Calculated properties

HSE06 on r²SCAN geometries run on glassy InGaZnO4, Zn atom (bonded to 4 O; to 5 O without the defect; 3.92 Å from the defect) at an O vacancy (charge 0; the missing O was bonded to 2 In, 1 Ga and 1 Zn; nearest metals In at 1.9 Å, Zn at 2.0 Å, Ga at 2.0 Å, In at 2.1 Å and Zn at 3.3 Å) (remark: such values missed their lab check; a learned potential made the glass) finished: C_Q(⁶⁷Zn) = 42.6 MHz